crystal, symmetry, system, functional, average DOS within approximately ±0.2 eV of the Fermi level [states/eV per atom]
hafnium digermanide (HfGe2), "P6222, #180", "(0001) slab, slab thickness = 21.0 Å", r²SCAN, 0.417